- clean TiN(100) vs. a-SiO₂ with 4.1 OH/nm², initial uptake of MoCl5 after the inhibitor butyl(dimethylamino)dimethylsilane (100 Pa; a layer with a one-molecule gap in each cell wherever it stays), gas-phase precursor at a pressure of 10 Pa: transition-state theory on rev-vdW-DF2//r2SCAN+rVV10 (no better than guessing on published processes) (remark: this method missed its lab check on sticking probabilities; first steps on ideal surfaces, not a film's selectivity; one patch of a glass that a learned potential made; the slab has a lower form; this approach missed its lab check on selectivity; uptake on SiO2 is rough; uptake on TiN(100) may be too high) lg of the uptake rate on TiN(100) relative to that on SiO₂, at 250 °C 5.9, lg of the uptake rate on TiN(100) relative to that on SiO₂, at 400 °C 5.7